Computed values

* a shorted capacitor of tetragonal (P4mm) PbTiO3 (001) between Al(001) electrodes, 16 cation planes thick, ending in TiO2 below and PbO above, fcc Al strained to fit the film, abrupt single-domain model, polarized away from the top interface: r2SCAN+rVV10 (remark: not checked against measurements; an electrode reconstructed; sensitive to the k-mesh; carriers spilled into the film in r2SCAN+rVV10, so barriers and fields reflect a pinned band edge, not the interface) electric flux density at the center of the film 68.5 μC/cm²